1. C16H17ClN2O3 (P-1): r²SCAN+rVV10 minimum carbon–chlorine bond distance d_min 1.73 Å
2. La2Ni3AlGe4 (P-4m2): r2SCAN mean atomic volume 17.7 A^3/atom
3. Y2ScAgO (P4/mmm): r2SCAN principal component of the electric field gradient at the yttrium site -0.89 ×10²¹ V/m², ηQ(Y) 0.63, principal component of the electric field gradient at the scandium site -4.66 ×10²¹ V/m², ηQ(Sc) 0.00, Sc quadrupolar coupling magnitude 24.8 MHz, max. NQR freq. (Sc) 5.31 MHz
4. La2PtSn3 (Cm): r2SCAN ħω_p 1.68 eV, vF,rms 2.90 ×10⁵ m/s, ρ·λ 53.2 ×10⁻¹⁶ Ω m², minimum plasma frequency 1.56 eV, maximum plasma frequency 1.90 eV, resistivity × MFP along the best axis 43.2 ×10⁻¹⁶ Ω m²
5. ScZr2ZnN (P4/mmm): r2SCAN principal component of the electric field gradient at the nitrogen site 0.58 ×10²¹ V/m², ηQ(N) 0.00, N quadrupolar coupling magnitude 0.286 MHz, max. NQR freq. (N) 0.215 MHz
6. CaScGaS4 (Imma): r2SCAN Sc quadrupolar coupling magnitude 11.8 MHz, max. NQR freq. (Sc) 2.41 MHz, principal component of the electric field gradient at the gallium site 2.16 ×10²¹ V/m², ηQ(Ga) 0.80, Ga quadrupolar coupling magnitude 8.92 MHz, max. NQR freq. (Ga) 4.91 MHz
7. ZrTa6Sn6 (P6/mmm): r2SCAN density of states at the Fermi level 0.39 per eV per atom
8. Cs2NaRhCl6 (Fm-3m): r²SCAN+rVV10 per-atom electron population of the occupied Cs(5p) states 6.0, occupied Cs 5p band center relative to the valence band maximum -6.48 eV, per-atom electron population of the occupied Rh(4d) states 7.6, occupied Rh 4d band center relative to the valence band maximum -1.95 eV, per-atom electron population of the occupied Cl(3p) states 5.6, occupied Cl 3p band center relative to the valence band maximum -2.22 eV
9. Mn2GeI6 (P-31m): r²SCAN+U+rVV10 ΔEf -0.67 eV/atom
10. HfZrC (P3m1): r2SCAN stiffness matrix element C11 321 GPa, stiffness matrix element C12 64.1 GPa, stiffness matrix element C13 50.1 GPa, stiffness matrix element C33 258 GPa, stiffness matrix element C44 22.6 GPa, stiffness matrix element C14 27.1 GPa
11. Ba2Ag4Sn5 (Immm): r2SCAN absorption cross section per unit volume of a small sphere in water from 400 to 700 nm 18 μm²/μm³, absorption cross section per unit volume of a small sphere in water from 700 to 1350 nm 5.1 μm²/μm³
12. AgRh2F11 (I4/mcm): r2SCAN mean atomic volume 14.4 A^3/atom